With r2SCAN+rVV10 with HSE06 band edges, we obtain for SrTiO3 (100) on top of TaRuSb (100) a valence offset (film less substrate) of -2.71 eV and a conduction offset (film less substrate) of -0.62 eV.
Calculations on AlInAs2 (001) [zincblende (100)] on top of PtP2 (100) with r2SCAN+rVV10 with HSE06 band edges yield a valence offset (film less substrate) of -0.37 eV and a conduction offset (film less substrate) of -0.73 eV.
Calculations on ZnSb2O6 (100) on top of MgSb2O6 (100) with r2SCAN+rVV10 with HSE06 band edges yield a valence offset (film less substrate) of 0.03 eV and a conduction offset (film less substrate) of -0.43 eV.
Calculations on AgInO2 (01-12) on top of MgO (100) with r2SCAN+rVV10 with HSE06 band edges yield a valence offset (film less substrate) of 0.90 eV and a conduction offset (film less substrate) of -4.18 eV.
Calculations on MgGeP2 (001) on top of InGaP2 (001) [zincblende (100)] with r2SCAN+rVV10 with dielectric-dependent hybrid r2SCAN band edges (remark: not checked against measurements) yield a valence offset (film less substrate) of -0.34 eV and a conduction offset (film less substrate) of 0.03 eV.
With r2SCAN+rVV10 with HSE06 band edges, we obtain for MoSe2 (0001) on top of Y2SiO5 (20-1) a valence offset (film less substrate) of 1.80 eV and a conduction offset (film less substrate) of -3.35 eV.
Calculations on InVO4 (011) on top of K3Sb (10-10) with r2SCAN+rVV10 with HSE06 band edges yield a valence offset (film less substrate) of -3.68 eV and a conduction offset (film less substrate) of 0.10 eV.
Calculations on C2/c SnNb2O6(100) on Pnma Ca2SiO4(010) with r2SCAN+rVV10 with HSE06 band edges yield a valence offset (film less substrate) of 2.05 eV and a conduction offset (film less substrate) of -1.40 eV.
Calculations on ZnSnP2 (110) on top of Si3Ge (112) [diamond structure (110)], lattice match 3 with r2SCAN+rVV10 with dielectric-dependent hybrid r2SCAN band edges (remark: not checked against measurements) yield a valence offset (film less substrate) of -0.47 eV and a conduction offset (film less substrate) of 0.51 eV.
With r2SCAN+rVV10, we obtain for ZnSnAs2 (100) on top of GaSb (100), lattice match 2 (remark: not checked against measurements) a valence offset (film less substrate) of -0.29 eV and a conduction offset (film less substrate) of -0.31 eV.
With r2SCAN+rVV10 with HSE06 band edges, we obtain for BaF2 (111) on top of RbI (100) a valence offset (film less substrate) of -3.10 eV and a conduction offset (film less substrate) of 1.13 eV.
Calculations on PbO (100) on top of Sr4As2O (101) with r2SCAN+rVV10 with HSE06 band edges yield a valence offset (film less substrate) of -2.02 eV and a conduction offset (film less substrate) of -0.87 eV.